Calculated properties

Crystal & Space group & Functional & Remark & Result \\
\hline
Al3In2P4Sb & P1 & HISS & - & calculated Vickers hardness (empirical relation) 6.688 GPa; longitudinal wave velocity of the polycrystalline aggregate 5.966 km s⁻¹; transverse sound velocity v_t of the polycrystalline aggregate 3.368 km s⁻¹; Debye temperature Θ_D from the average sound velocity 388.5 K \\
AlGa2InP3Sb & Pm & DFT (PBEsol) & - & calculated Vickers hardness (empirical relation) 5.674 GPa; longitudinal wave velocity of the polycrystalline aggregate 5.226 km s⁻¹; transverse sound velocity v_t of the polycrystalline aggregate 2.919 km s⁻¹; Debye temperature Θ_D from the average sound velocity 338.5 K \\
BInP2 & Pmc21 & DFT (PBEsol) & doubtful: two programs disagree under PBEsol & calculated Vickers hardness (empirical relation) 6.237 GPa \\